Computed values

KTaO3 (Pm-3m), cleavage on the (100) plane, cubic perovskite structure, cut between atomic planes 2.00 Å apart, with K and O outermost on one side and Ta and O on the other; r2SCAN meta-GGA; largest atomic magnetic moment (at a rigid opening of 1.9 Å) 0.14 μB; largest atomic magnetic moment (at a rigid opening of 2.6 Å) 0.20 μB; largest atomic magnetic moment (at a rigid opening of 3.6 Å) 0.22 μB